DFT results

According to HSE06, Cu<sub>3</sub>Rh<sub>2</sub> in R-3m (remark: without LO-TO splitting) has a highest zone-center phonon of 239 cm-1.

According to LDA, Sn<sub>5</sub>Si<sub>7</sub> in Cm (under 3 GPa) has a volume of 25 Å³/atom.

At the r2SCAN level, InK<sub>2</sub>RbCl<sub>4</sub> in P2/m shows a formation energy of -1.9 eV/atom.

At the HSE06+BSE level, titanite-type AlCaSiO<sub>4</sub>F shows a refractive index at 589 nm with excitons of 1.748.